Task: estimate the MACE-MPA-0 (machine-learned potential) result for Cs5AuO2Se (space group P4/mmm).
Answer: elastic constant C44 5.45 GPa, Poisson's ratio (Hill average) 0.292, longitudinal speed of sound in a polycrystal 2.467 km/s, transverse speed of sound in a polycrystal 1.336 km/s and elastic Debye temperature 131.0 K

Task: estimate the LAK result for La3FeSn (space group P4mm) (remark: doubtful: it includes the strain energy of another functional's geometry).
Answer: formation energy -0.12 eV/atom

Q: What does SevenNet-l3i5 (machine-learned potential) give for V2IrNi2Si4 (space group P3m1) (-2% uniaxial strain along [0001])?
A: The volume is 14.2 Å³/atom.

Q: What does PBEsol give for Cd2Zr3O8 (space group C2/m) (+1% biaxial strain in the (010) plane) (remark: doubtful)?
A: The hole mass (harmonic mean over directions) is 1.584 m_e.

Q: What does HSE06 give for AlPO2Se2 (space group P1)?
A: The formation energy is -1.50 eV/atom.

Task: estimate the r2SCAN+rVV10 result for Pb3HgTe4 (space group P4/mmm) (remark: doubtful: it includes the strain energy of another functional's geometry).
Answer: formation energy -0.35 eV/atom

Q: What does B1WC give for ordered GeSe0.5Te0.5 (space group Pmn2_1) (+2.4% biaxial strain in the (010) plane)?
A: The calculated smallest direct gap is 1.270 eV.

Q: What does HSE06+D3 give for hexagonal close-packed argon (remark: doubtful: two programs disagree under rVV10)?
A: The volume is 42.5 Å³/atom.

Task: estimate the evGW0@r2SCAN result for C2HgN2S2 (space group Cmce).
Answer: calculated smallest direct gap 3.698 eV

Task: estimate the r2SCAN result for Y2CoMnCSi2 (space group Cm) (-3% uniaxial strain along [001]).
Answer: density of states within about 0.2 eV of the Fermi level 0.374 states/eV per atom, energy relative to the unstrained cell 8.598 meV/atom and uniaxial stress, positive in tension -6.115 GPa

Task: estimate the PBEsol result for Sr2CN2Cl2 (space group P-3m1).
Answer: electron effective mass 0.74 m_e

Task: estimate the r2SCAN+rVV10 result for Ir8Ni (space group I4/mmm) (-1.5% uniaxial strain along [100]).
Answer: density of states within about 0.2 eV of the Fermi level 1.030 states/eV per atom

Q: What does PBEsol give for Mg3Pt2Sn2 (space group R-3m)?
A: The volume is 19.1 Å³/atom.

Task: estimate the r2SCAN result for ordered Sn0.5Ge0.5Se (space group Pmn2_1) (-0.5% uniaxial strain along [100]).
Answer: electron effective mass 0.33 m_e

Q: What does r2SCAN give for BaPbTa2O6 (space group P4/mmm)?
A: The volume is 13.6 Å³/atom.

Q: What does r2SCAN+D3(BJ) give for ordered Sn0.75Ge0.25SSe (space group P2/m)?
A: The calculated smallest direct gap is 0.924 eV.

Q: What does PET-MAD-S 1.6 (machine-learned potential) give for La2Pd2Cu (space group C2/m)?
A: The lowest optical phonon at the zone centre (negative if imaginary) is 26.30 cm⁻¹.

Q: What does PBEsol give for ZrCu4Cd (space group F-43m)?
A: The lowest optical phonon at the zone centre (negative if imaginary) is 113.4 cm⁻¹.

Q: What does PBEsol give for Na2SnS2Te (space group Imm2)?
A: The calculated smallest direct gap is 1.539 eV.

Q: What does TM give for Hf3TaTi4 (space group P4/mmm) (on the lattice of Hf3TaMn4)?
A: The density of states within about 0.2 eV of the Fermi level is 1.392 states/eV per atom.

Q: What does r2SCAN+D3(BJ) give for zinc tin nitride (ZnSnN2) (space group R3m) (started as Cm)?
A: The energy relative to the R3m structure is 0.13 meV/atom.

Task: estimate the HSE06@PBE result for a sheet of AlSe (+1% biaxial strain in its plane).
Answer: electron affinity 3.58 eV

Q: What does SOGGA give for Nb3Se2 (space group I4/mmm) (+3% biaxial strain in the (001) plane)?
A: The density of states within about 0.2 eV of the Fermi level is 0.516 states/eV per atom.

Q: What does HSE12 give for Heusler AuAgZn2?
A: The density of states within about 0.2 eV of the Fermi level is 0.199 states/eV per atom, the mean Fermi velocity is 16.99 10⁵ m/s, the shear modulus (Hill average) is 30.84 GPa, the Young's modulus (Hill average) is 84.84 GPa, the elastic constant C11 is 126.1 GPa and the elastic constant C12 is 107.1 GPa.